Computed values

3-layer stack of α-In2Se3 (fourfold side down) in AbBcA CbBaC AbBcA stacking, sites lettered from the bottom, anions in capitals | rev-vdW-DF2 with spin-orbit coupling (remark: not checked against measurements; rough, as the gap is nearly or fully closed) | valence band maximum at 0.30 of the way from Γ to M relative to the upper vacuum level -6.456 eV | contribution of layer 1 from the bottom to the valence band maximum 0.00 % | contribution of layer 2 from the bottom to the valence band maximum 0.00 % | contribution of layer 3 from the bottom to the valence band maximum 100 % | CBM at 0.15 of Γ→K vs. vacuum (top surface) -6.518 eV | CBM weight on layer 1 from the bottom 34 %
a 5-layer stack of WSe2 in AbA BcB CaC AbA BcB stacking, sites lettered from the bottom, anions in capitals | rev-vdW-DF2 with spin-orbit coupling (remark: not checked against measurements) | VB edge position at K relative to E_vac on the upper side -5.085 eV | contribution of layer 1 from the bottom to the valence band maximum 0.00 % | contribution of layer 2 from the bottom to the valence band maximum 0.00 % | contribution of layer 3 from the bottom to the valence band maximum 0.00 % | contribution of layer 4 from the bottom to the valence band maximum 1 % | contribution of layer 5 from the bottom to the valence band maximum 99 %